Calculated properties

- TiAlN2(001) (P4/mmm) [rock salt (100)] on top of VB(010) (Cmcm): r2SCAN+rVV10 work of separation W_sep 6.88 J/m², d_min (film–substrate) 2.04 Å, ΔΦ (TiAlN2 relative to VB) -2.23 eV
- Ti2AlN(0001) (P63/mmc) on top of Ge(111) (Fd-3m): r2SCAN+rVV10 (remark: this method failed a lab check: work of separation) work of separation W_sep 3.29 J/m²
- MoSi2(110) (I4/mmm) on top of Sr2PdO3(001) (Immm): r2SCAN+rVV10 (remark: this method failed a lab check: work of separation) work of separation W_sep 0.912 J/m²
- rock-salt strontium polonide: r2SCAN E_f -1.77 eV atom⁻¹
- Nb(110) (Im-3m) on top of CaSnO3(001) (Pnma): r2SCAN+rVV10 with HSE06 band edges (remark: this method failed a lab check: a barrier's change between two metals on one substrate) barrier height Φ_Bn 0.0380 eV, barrier height Φ_Bp 4.17 eV
- NbSe2(0001) (P63/mmc) on top of Si(111) (Fd-3m): r2SCAN+rVV10 with HSE06 band edges (remark: this method failed a lab check: a barrier's change between two metals on one substrate) barrier height Φ_Bn 0.187 eV, barrier height Φ_Bp 0.929 eV
- Ta(100) (Im-3m) on top of RuIn3(100) (P42/mnm): r2SCAN+rVV10 with HSE06 band edges (remark: this method failed a lab check: a barrier's change between two metals on one substrate) barrier height Φ_Bn 0.244 eV, barrier height Φ_Bp 0.315 eV
- 1L ZrNCl in contact with 1T-TaSe2: r2SCAN+rVV10 with HSE06 band edges (remark: this method failed a lab check: a barrier's change between two contacts, against spectra) barrier height Φ_Bn 0.421 eV, barrier height Φ_Bp 2.46 eV
- Rh(100) (Fm-3m) on top of MgCN2(01-12) (R-3m): r2SCAN+rVV10 (remark: this method failed a lab check: work of separation) work of separation W_sep 1.14 J/m²
- Rh(111) bonded to Hf-terminated SrHfO3(101) (orthorhombic perovskite structure): r2SCAN+rVV10 with HSE06 band edges barrier height Φ_Bn 3.03 eV
- KCl(100) (Fm-3m)/RuTe2(100) (Pa-3) interface: r2SCAN+rVV10 with HSE06 band edges hole barrier from KCl into RuTe2 -2.02 eV, electron barrier from RuTe2 into KCl 3.88 eV
- Fm-3m VN(100) on R-3m RbErS2(0001): r2SCAN+rVV10 d_min (film–substrate) 3.08 Å, potential step due to the interface dipole 2.03 eV
- CuZn(110) bonded to Ti-terminated Ti3SiC2(0001) (312 MAX structure): r2SCAN+rVV10 work of separation W_sep 3.92 J/m², interfacial work of adhesion (bounded above by 2γ of the metal) 3.23 J/m², angle of contact 0 °, metal–substrate distance 2.23 Å
- TaGa (Cmcm): r2SCAN G 79 GPa, modulus of elasticity 207 GPa
- ZrB2(10-11) (P6/mmm) on top of Y2O3(110) (Ia-3): r2SCAN+rVV10 with HSE06 band edges (remark: this method failed a lab check: a barrier's change between two metals on one substrate) barrier height Φ_Bn 1.18 eV, barrier height Φ_Bp 4.50 eV
- ScPd3(100) (Pm-3m) on top of BN(100) (F-43m): r2SCAN+rVV10 d_min (film–substrate) 2.03 Å, potential step due to the interface dipole -3.00 eV
- SrGeTeO6(0001) (P312)/LiCoO2(0001) (R-3m) interface: r2SCAN+rVV10 with HSE06 band edges hole barrier from SrGeTeO6 into LiCoO2 -2.69 eV, electron barrier from LiCoO2 into SrGeTeO6 -1.70 eV
- Pm-3m ScAl3(110) on Cmcm Al2TiO5(010): r2SCAN+rVV10 d_min (film–substrate) 1.82 Å, potential step due to the interface dipole -1.14 eV
- Be3Pt/a-HfO2: r2SCAN (remark: a learned potential made the glass) electrode work function (WF) after interface cleavage 4.07 eV, unrelaxed work of separation 3.35 J/m²
- KO(110) (Cmce)/BN(0001) (P63/mmc) interface: r2SCAN+rVV10 with HSE06 band edges hole barrier from KO into BN 0.979 eV, electron barrier from BN into KO -0.301 eV
- R3m GeTe(11-20) on I-42d CaGeN2(100): r2SCAN+rVV10 with HSE06 band edges hole barrier from GeTe into CaGeN2 1.46 eV, electron barrier from CaGeN2 into GeTe -1.85 eV
- Im-3m Li(100) on P63/mmc Nb2AlC(0001): r2SCAN+rVV10 work of separation W_sep 2.06 J/m², d_min (film–substrate) 2.86 Å, ΔΦ (Li relative to Nb2AlC) -1.79 eV
- BaNb4O6(001) (P4/mmm) on top of ZnSe(110) (F-43m): r2SCAN+rVV10 d_min (film–substrate) 2.76 Å, potential step due to the interface dipole -1.63 eV
- InGaSb2(100) (P-4m2) [zincblende (110)] on top of SiO2(001) (I-42d): r2SCAN+rVV10 d_min (film–substrate) 2.03 Å